DFT results

Al₃GaP₂As₂ in I4/mmm, No. 139 by WC -> density of electronic states g(E) within roughly 0.4 eV on either side of the Fermi level 0.404 states/eV per atom
Co2Al in Cmmm, (100) surface, 4.0 Å film by GGA-PBEsol -> electron work function 4.85 eV
Mg₄Pd₅Au₄ in P-1, No. 2, In replacing Pd (next to 3 Au, 5 Mg and 4 Pd), 1 in 10 by HISS -> density of electronic states g(E) within roughly 0.4 eV on either side of the Fermi level 0.245 states/eV per atom
Al₅P₄Sb(100) surface in I-4, No. 82, 17.7 Å film by HSE -> mean NN distance 2.378 angstrom, slab thickness d between the centres of the outermost atoms 16.82 angstrom, shortest interatomic distance 2.292 angstrom